Q: What does BLYP give for CaCuZnAl (space group R3m) (remark: doubtful: it includes the strain energy of another functional's geometry)?
A: The energy of formation is -0.3 eV per atom.

Q: What does revTPSS give for Sr$_{2}$Pd$_{4}$ZnSi$_{3}$ (space group P$\bar{4}$m2) (remark: doubtful: it includes the strain energy of another functional's geometry)?
A: The energy of formation is -0.7 eV per atom.

Task: estimate the rev-vdW-DF2 result for Hf2Zr3SSe9 (space group Cm).
Answer: energy of formation -1.4 eV per atom

Task: estimate the PET-OMat-S (machine-learned potential) result for Ir$_{3}$Ni (space group Pmmm).
Answer: energy of formation 0.0 eV per atom

Task: estimate the GGA-PBEsol result for HfFe$_{4}$Ge$_{2}$ (space group P4$_{2}$/mnm).
Answer: energy of formation -0.3 eV per atom

Q: What does DFT-LDA give for Sc$_{5}$BiTe$_{4}$ (space group Immm) (remark: doubtful: it includes the strain energy of another functional's geometry)?
A: The energy of formation is -1.2 eV per atom.

Q: What does HSE give for Ti2WCo3Al2Ge (space group Pm) (remark: doubtful: it includes the strain energy of another functional's geometry)?
A: The energy of formation is -0.1 eV per atom.

Task: estimate the GGA-PBEsol result for CaAgP (space group P$\bar{6}$2m).
Answer: energy of formation -0.8 eV per atom